Computed values

stillwellite-type BaBPO5, point defect H_i by r²SCAN with HSE06 band edges => (+/-) defect level above the top of the valence band 4.03 eV, (+/-) defect level below the bottom of the conduction band 3.50 eV